Computed values

LAK on r2SCAN geometries run on a-In–Ga–Zn–O with cation ratio In:Ga:Zn = 2:1:2, O atom (bonded to 2 In, 1 Ga and 1 Zn; 2.53 Å from the defect) at an O vacancy holding one H (charge +1; as H on metal; the missing O was bonded to 1 In and 2 Ga; nearest metals Ga at 2.1 Å, Ga at 2.4 Å, In at 2.7 Å, Zn at 3.2 Å and Zn at 3.2 Å) (remark: such values missed their lab check; a learned potential made the glass) finished: electric quadrupole coupling constant C_Q of the O-17 nucleus = -2.87 MHz
r2SCAN+rVV10 run on supported Rh_3 cluster on bare ZrN(100), lowest form found, unreacted with the surface (remark: this method missed its lab check) finished: energy per atom to break the cluster up completely into isolated adatoms on the surface = 0.36 eV, formation energy per atom relative to the bulk metal = 0.87 eV, energy released per atom on forming the adsorbed cluster from free gas-phase atoms (positive if exothermic) = 4.92 eV
a collision-limit estimate on ωB97M-V//PBE0-D3(BJ) run on gas-phase reaction SnCl2(OiPr)2 → SnCl2(OiPr) + OiPr (remark: not checked against measurements) finished: upper limit of log10 k∞ (k∞ in s⁻¹) at 200 °C = -13.5, upper limit of log10 k∞ (k∞ in s⁻¹) at 300 °C = -7.5, upper limit of log10 k∞ (k∞ in s⁻¹) at 400 °C = -3.2
transition-state theory with Eckart tunneling on PBE0-D3(BJ)//ωB97X-D3(BJ) run on gas-phase reaction Ru(tmm)(CO)2 + Si(OH)(NH2)3 → RuH(OSi(NH2)3)(tmm)(CO)2, second reactant: a molecular model of a silanol on nitride; surface modeled: silicon nitride; tmm: trimethylenemethane (remark: not checked against measurements; in ωB97M-V at 300 °C it's limited by the product's own Gibbs energy, so only an upper bound; the pair has a much lower bound form, so the molecule may stay on the site instead; the new group bends back onto the metal, which a surface may not allow; a species has a lower, rearranged form; needs a change of spin, so may be far slower; a species is a high-lying triplet, not what would really form) finished: log₁₀ k∞ at 100 °C (singlet PES, k∞ in cm³ molec⁻¹ s⁻¹) = -28.2, log₁₀ k∞ at 200 °C (singlet PES, k∞ in cm³ molec⁻¹ s⁻¹) = -25.6, log₁₀ k∞ at 300 °C (singlet PES, k∞ in cm³ molec⁻¹ s⁻¹) = -23.9, log₁₀ k∞ at 400 °C (singlet PES, k∞ in cm³ molec⁻¹ s⁻¹) = -22.7
LAK run on hcp Mg in P63/mmc (remark: not checked against measurements) finished: combined area of the spin-up and spin-down Fermi surfaces = 27.6 Å⁻², average Fermi velocity = 11.7 ×10⁵ m/s, density of states at the Fermi level = 0.360 states/(eV atom)
r2SCAN+rVV10 run on clean Mo(110), surface Mo atom (bonded to H and 10 Mo, and to Si of the adsorbate; level with the adsorbate-free surface's top heavy atom; one of 2 alike) beside intact adsorbed SiH2Cl2, coverage 0.89 per nm² (remark: at best metastable, as a reacted form is lower) finished: d(Mo–H) = 1.82 Å, shortest Mo–Mo bond length = 2.71 Å, maximum Mo–Mo bond length = 3.17 Å, surface–adsorbate Mo–Si bond length = 2.49 Å
r2SCAN run on Hf₃Sb in I4̄ finished: cell parameter a = 11.202 Å, unit cell dimension c = 5.665 Å; vs experimental value: a = 11.19, c = 5.636 Å (Fe3P type, X-ray powder diffraction)
r2SCAN ΔSCF on r2SCAN+rVV10 geometries run on α-cristobalite SiO₂(101) with 4.9 Q³ silanols/nm², O atom (in C10H25HfN2O; bonded to C and Hf; accepting an H bond from O) of the adsorbed product of the step O-Hf(NEtMe)3* + tBuOH → O-Hf(NEtMe)2(OtBu)* + HNEtMe (earlier: Hf(NEtMe)4 binds at O-H and loses NEtMe as HNEtMe), coverage 0.61 per nm² (remark: not checked against measurements; the product may have lower forms) finished: core-level O 1s binding-energy shift (relative to O bonded to H and C in gaseous tBuOH) = -1.97 eV, initial-state part of the O 1s shift (relative to O bonded to H and C in gaseous tBuOH) = 0.07 eV, final-state (screening) part of the O 1s shift (relative to O bonded to H and C in gaseous tBuOH) = -2.04 eV
PW6B95-D3(BJ)//ωB97X-D3(BJ) run on the product complex of the gas-phase ligand exchange HfCl4 + Al(C2H5)3 → Hf(C2H5)Cl3 + Al(C2H5)2Cl, singlet (remark: not checked against measurements) finished: H − H(separated reactants) at 298 K = -91.8 kJ mol⁻¹
a collision-limit estimate on ωB97M-V//PBE0-D3(BJ) run on gas-phase reaction Ti(OSiMe3)4 → Ti(OSiMe3)3 + OSiMe3 (remark: not checked against measurements) finished: upper limit of log10 k∞ (k∞ in s⁻¹) at 200 °C = -29.9, upper limit of log10 k∞ (k∞ in s⁻¹) at 300 °C = -20.7, upper limit of log10 k∞ (k∞ in s⁻¹) at 400 °C = -14.3
harmonic transition-state theory on optB88-vdW//rev-vdW-DF2 run on the reaction Ru(CH2CHCH2)2* → Ru(CH2CHCH2)(CH2CHCH)* + H* on Ru(0001) (remark: the same calculation in rev-vdW-DF2 missed its lab check on barriers; the barrier may be far too high, as the path may not begin at the reactant's lowest pose) finished: lg(k_fwd/s⁻¹) at 200 °C = 9.7, lg(k_fwd/s⁻¹) at 300 °C = 10.4, lg(k_fwd/s⁻¹) at 400 °C = 10.8, log10 of the reverse rate constant in s⁻¹ at 300 °C, per site at unit coverages = 4.8
transition-state theory on rev-vdW-DF2//r2SCAN+rVV10 run on bare (100) face of TiN, reaction HCOOH → CHO2* + H* (by C-H scission, on the surface's metal atoms), 1.16 nm² cell, gas at 10 Pa (remark: this method missed its lab check on sticking probabilities; with estimated vibrations) finished: activation energy for reaction out of the adsorbed state from the Arrhenius equation at 250 °C = 1.17 eV, log10 of the first-order rate constant for reaction of the adsorbed species, in s⁻¹, at 250 °C = 1.4, decadic logarithm of the reverse reaction rate constant, k in s⁻¹, at 250 °C = 8.4, log10 of the reactive sticking probability at 250 °C = -6.3
PBEsol run on rutile TiO2 with 1 Zr for Ti in 8 formula units, (110) film at -2% biaxial strain, space group Imm2, the ideal rutile cell's axes a ≤ b, single domain at 0 K and fixed strain (remark: the same calculation in r2SCAN+rVV10 missed its lab check; for one orientation of the dopants; the field probably drives it into or near another form; r2SCAN+rVV10 missed a lab check of how strain shifts anatase's soft mode; undoped rutile TiO2 comes out much too soft) finished: out-of-plane induced polarization at 1 MV/cm (softer sense) = 26.24 μC/cm2, capacitive energy density at 1 MV/cm (E ⊥ film plane, softer bias direction) = 12.64 J/cm³
r2SCAN+rVV10 run on TiO₂:Mg,Ta (α-PbO₂ type, 2 Mg_Ti + 4 Ta_Ti per 12 f.u.), lowest arrangement found, stress-free (remark: this method missed its lab check; these methods wrongly put other TiO2 phases below rutile; the α-PbO2-type cell's phonons weren't tested) finished: ΔE vs. rutile = -19.2 meV per formula unit
r2SCAN+rVV10 run on (001) slab in vacuum with 10 cation layers cleaved from bulk α-PbO₂-type TiO₂ (space group Pbcn), indexed on a 4.5 × 5.5 × 4.9 Å cell, bare (remark: not checked against measurements) finished: interlayer spacing between cation layers 1 and 2 (numbered from the surface, averaged over both faces) = 2.365 Å, interlayer spacing between cation layers 2 and 3 (numbered from the surface, averaged over both faces) = 2.492 Å, interlayer spacing between cation layers 3 and 4 (numbered from the surface, averaged over both faces) = 2.420 Å, interlayer spacing between cation layers 4 and 5 (numbered from the surface, averaged over both faces) = 2.455 Å, interlayer spacing between cation layers 5 and 6 (numbered from the surface, averaged over both faces) = 2.432 Å
r2SCAN+rVV10 run on amorphous HfAl2O5, reaction Al-O + NH3 → Al-NH2 + H-O of one molecule with one Al-O bond, at one 1.79 Å bond picked as typical, with the attacked Al bonded to 4 O, and the leaving O to 1 Al and 2 Hf at angles of 120° and 128° to the bond (remark: barely checked against measurements; a learned potential made the glass; other bonds change too; probably about 0.2 eV too low, to judge by coupled cluster on molecules; the search is unsure in glasses with a metal; the attacked bond doesn't fully break; a higher saddle may lie on the way) finished: energy of the transition state with respect to the separated reactants (free molecule and glass) = 2.61 eV
a mean-field microkinetic model on RPBE//rev-vdW-DF2 (worse than guessing on published processes) run on thermal ALD of TiAl on Al-terminated γ-TiAl(110) from TiF4, then AlI3, then H2, doses: 10 Pa for 2 s then 100 Pa for 10 s then 100 Pa for 10 s, with 5 s purges (remark: this model missed its lab check; saturation is unsure, as dense layers rebuild the surface; etching; that may be false, as this functional puts deposition too far uphill; the amount may depend on the film's assumed reach) finished: net GPC (Al, 300 °C) = -7.5 atoms/nm², net GPC (Ti, 300 °C) = -7.5 atoms/nm², net GPC (Al, 400 °C) = -7.5 atoms/nm², net GPC (Ti, 400 °C) = -7.5 atoms/nm²
optB88-vdW//rev-vdW-DF2 run on reaction Rh(cyclo[CH2CH2CHCHCH2CHCHCH])(EtCp)* → Rh(EtCp)* + cyclo[CH2CH2CHCHCH2CHCHCH]* on Rh(211) (remark: the same calculation in rev-vdW-DF2 missed its lab check; close to its periodic image, so may depend on the cell's size; the barrier may be far too high, as the path may not begin at the reactant's lowest pose) finished: ETS − EIS, with the adsorbed reactant as initial state = 0.76 eV
HSE06 on r2SCAN+rVV10 geometries run on polar Pca2₁ phase of HfO₂ with 9.38 cat.% Si, stress-free, one quasi-random Hf29Si3O64 cell, uniform polarization reversal through the tetragonal structure (remark: not checked against measurements; the polar phase is strongly distorted; the tetragonal structure is distorted; the reversed state isn't stable) finished: energy barrier to attain the tetragonal phase = 2.3 meV per formula unit
r2SCAN-D4//ωB97X-D3(BJ) run on Br⁻ formation from gaseous SiH₃Br by electron-induced ion-pair dissociation, leaving SiH₃⁺ (remark: not checked against measurements) finished: minimum energy thermochemically required for the reaction at 0 K = 8.85 eV
PBEsol run on Sn at the Cu(111)/C-terminated 3C-SiC(1̄1̄1̄) coincidence interface, one solute atom per 0.72 nm², matched at 13:9 surface cells, rotated by 13.9°, SiC strained by -1.4% and -1.4% (remark: the same calculation in r2SCAN missed its lab check; an idealized interface, with no sites tried inside the SiC) finished: ΔW_sep per solute atom (Rice-Wang), solute on the Cu fracture surface, negative for embrittlement = -1.18 eV
HSE06 run on sellaite (MgF₂), As incorporated on the F sublattice finished: full width at half maximum of the emission band at 300 K for hole capture at charge +1 = 0.95 eV
LAK on r2SCAN geometries run on a-In–Ga–Zn–O with cation ratio In:Ga:Zn = 1:1:2, Ga atom (bonded to 4 O; 2.68 Å from the defect) at an O vacancy holding one H (charge +1; as H on metal; the missing O was bonded to 1 In, 1 Ga and 2 Zn; nearest metals In at 2.0 Å, Zn at 2.3 Å, Zn at 2.4 Å, Ga at 2.7 Å and Zn at 3.5 Å) (remark: such values missed their lab check; a learned potential made the glass; includes a lasting rearrangement of the glass) finished: C_Q(⁷¹Ga) = 24.9 MHz
rev-vdW-DF2 run on (111) face of aluminum with one phosphorus atom incorporated substitutionally in its first atomic layer finished: Δz of P from the topmost clean-surface atoms (positive outward) = -0.05 Å, deviation of the phosphorus atom from the regular lattice position = 0.80 Å, shortest P–Al distance = 2.41 Å, atoms-in-molecules (AIM) charge of phosphorus = -1.80 e, Δr_max (host atoms) = 0.28 Å